Compound  System  Method  Remark  Result
amorphous In-Zn-O with In:Zn = 1:3  Zn atom (bonded to 4 O; 3.03 Å from the defect) at interstitial H (charge +1; as a hydroxyl; nearest metals Zn at 2.2 Å, Zn at 2.3 Å, In at 2.7 Å, In at 2.8 Å and Zn at 2.9 Å)  r²SCAN  not checked against measurements; a learned potential made the glass; without the cell's charged background, about 0.2 eV higher per unit of positive charge; with the core hole its sign may differ  initial-state Zn 1s binding-energy shift (relative to its element's mean in the defect-free film) -0.13 eV; initial-state Zn 1s binding-energy shift (relative to the same atom without the defect) 0.07 eV
CH3OH(ads) → CH2OH(ads) + H(ads) on Al-terminated Al3Ti(110)  -  harmonic transition-state theory on r2SCAN+rVV10//rev-vdW-DF2  the same calculation in rev-vdW-DF2 missed its lab check on barriers; a lower minimum than the products' lies just after the saddle  log10 of the backward rate constant in s⁻¹ (300 °C, per site at unit coverages) 1.3
Mo–O bond cleavage in MoO2(OH)-OMoO2OH (a cluster model of MoO3) by F⁻ in aqueous solution  3 extra explicit H2O, [etchant] = 1 M, incoming ligand coordinates to the metal first  ωB97M-V/C-PCM//B3LYP-D4  this method missed its lab check; includes the metal's uptake of water; the metal may hold too few waters; forms with a further bridge, which can be much lower, were left out  Gibbs energy of the reactant complex relative to the separated reactants (25 °C) -47.0 kJ/mol; Gibbs energy of the first transition state relative to the separated reactants (Mo-F forms and H transfer, 25 °C) -29.8 kJ/mol; Gibbs energy of the intermediate relative to the separated reactants (with the bond whole and a new group other than water on the metal, 25 °C) -60.3 kJ/mol; Gibbs energy of the product complex relative to the separated reactants (25 °C) -33.5 kJ/mol
the reaction Al(N(CH3)2)3Cl* → Al(N(CH3)2)3* + Cl* on Al/Sc-terminated Al3Sc(111)  -  r2SCAN+rVV10//rev-vdW-DF2  this method puts whole depositions too far uphill  reaction energy (each species adsorbed separately) 0.02 eV
otherwise clean Si(001)-2×1, with its top layer of Ge  reaction SiH2* → SiH* + H* (decomposition of an adsorbed fragment; the group's H moves to a surface Ge atom that is two bonds from its site) bridging the two atoms of one dimer (Ge and Ge), 2.36 nm² cell  r2SCAN+rVV10  -  H-Ge distance at the transition state (a bond that the reaction forms) 1.69 Å; Si-H distance at the transition state (a bond that the reaction breaks) 2.10 Å; lower bound on the transition state's imaginary frequency 739 cm-1
gaseous AgBr  name: silver monobromide  PBE0-D3(BJ)//ωB97X-D3(BJ)  not checked against measurements; includes a large, rough spin-orbit shift  adiabatic ionization energy 9.32 eV
zinc blende AlN with Mg on 16.7% of the cation sites and Zr on 16.7% of the cation sites  stress-free, one quasi-random Al32Mg8Zr8N48 cell  r2SCAN+rVV10  -  mean Bader charge of Al 2.48 e; mean Bader charge of Zr 2.25 e; mean Bader charge of Mg 1.69 e; mean Bader charge of N -2.31 e
amorphous In-Ga-Zn oxide (In:Ga:Zn = 3:1:2)  O atom (bonded to 4 In at 2.18 to 2.32 Å), defect-free, quenched sample 2  r2SCAN with semicore states  such values missed their lab check; a learned potential made the glass  quadrupole coupling C_Q of ¹⁷O -2.33 MHz